At the LAK on r2SCAN geometries level, an O atom (bonded to 1 In and 2 Ga at 1.79 to 2.11 Å) in amorphous In-Ga oxide (In:Ga = 1:2) (defect-free, quenched sample 7) (remark: such values missed their lab check; a learned potential made the glass) shows a ¹⁷O quadrupole coupling constant (C_Q) of 5.18 MHz.
According to r2SCAN+rVV10, a ferroelectric Pca2_1 Hf0.5Zr0.5O2(001) film sandwiched between Ti-terminated TiN(111) electrodes under short-circuit conditions (8 cation planes thick, ordered alloy, rock-salt TiN strained to fit the film, single domain, polarization counted from cubic fluorite, with Al in place of all the outermost cations and 1/2 O removed for each outermost cation at its top interface, polarized toward the top interface) (remark: not checked against measurements; an interface reacted) has an internal electric field along the film normal (positive along the polarization) of -1.9 MV/cm.